1. Pca2_1 Hf0.5Zr0.5O2 (011) slab in vacuum (8 cation layers), polar axis: c, cation order: alternating Hf/Zr planes, cell: 1×2 (75 Å²), adsorbates per cell: 1 OH⁻ (positive face) and 1 H⁺ (negative face): r²SCAN+rVV10 (remark: not checked against measurements) average cation–OH bond length for 1-fold coordinated OH on the positive polar surface 1.94 angstrom, mean net charge from Bader analysis of OH with 1 cation neighbour on the polarisation's positive face -0.64 e
2. Pca2_1 HfO2 (111) slab in vacuum (2 cation layers), polarized along c, with OH⁻ and H⁺ bound to the positive and negative surfaces respectively, each at a coverage of 1 per 45 Å²: r²SCAN+rVV10 (remark: not checked against measurements) average cation–OH bond length for 1-fold coordinated OH on the positive polar surface 1.97 angstrom, mean net charge from Bader analysis of OH with 1 cation neighbour on the polarisation's positive face -0.64 e